Within LAK on r2SCAN geometries, an O atom (bonded to 2 In, 1 Ga and 1 Zn; to 1 In, 1 Ga and 1 Zn without the defect; 3.79 Å from the defect) at an O vacancy (charge +2; the missing O was bonded to 1 In, 1 Ga and 1 Zn; nearest metals Zn at 2.2 Å, Ga at 3.0 Å, Zn at 3.4 Å, In at 3.4 Å and Zn at 3.4 Å) in low-density a-InGaZnO₄ model with ρ = 5.24 g·cm⁻³ (remark: such values missed their lab check; a learned potential made the glass; the structure isn't a minimum in HSE06; includes a lasting rearrangement of the glass) is found to have a quadrupole coupling C_Q of ¹⁷O of 2.82 MHz.